Computed values

Formula & Space group & System & Functional & Remark & Result \\
\hline
(101)-oriented alpha-cristobalite SiO$_{2}$ with 4.9 Q3 Si-OH surface sites per nm² & - & band of the O-H stretch of hydrogen-bonded OH bonded to Hf and Si (one mode per cell) at the reacting site before the step O-HfCl3* + glycol → O-HfCl2(OCH2CH2OH)* + HCl (earlier: HfCl4 binds at O-H and loses Cl as HCl), cell area 1.6 nm² & rev-vdW-DF2 & not checked against measurements & IR band intensity per simulation cell (electric field along the surface normal) 0.4 km/mol \\
HfO2 & Pca21 & C on O's site next to Zr on Hf's site, charge +1, spin 1/2, on the O site with 4 Hf at a mean 2.18 Å, about C1 symmetry, nucleus: Zr with 7 O at 1.97 to 2.80 Å and 1 C at 2.25 Å, part of the defect, 2.25 Å from the atom with the most spin & PBEsol on HSE06 geometries & the electron may be partly the host's own; the isotropic part lacks core polarization & axial hyperfine parameter b of ⁹¹Zr (defined by A∥ = a + 2b) -0.46 MHz \\